DFT results

Calculations on Ba2InO3F (P4/nmm, No. 129) with G0W0@r2SCAN (with r2SCAN's spin-orbit coupling added) yield a calculated spin-orbit-corrected G0W0 minimum direct gap of 5.02 eV and a smallest vertical gap minus band gap by single-shot GW including spin-orbit effects of 0.70 eV.